DFT results

| Formula | Space group | System | Functional | Coherence length without defects in r2SCAN, with any correction for spin-orbit coupling [nm] | Spread of the superconducting gap over the Fermi surface in r2SCAN, with any correction for spin-orbit coupling [%] | Product of λ and the phonons' mean square energy in r2SCAN, with any correction for spin-orbit coupling [meV²] |
|---|---|---|---|---|---|---|
| cubic CdNb12Sb3 | Fm-3, No. 202 | spin-orbit: if heavy | Eliashberg theory (on r2SCAN's linear response, with PBEsol's spin-orbit correction) | 3 | 16 | 570 |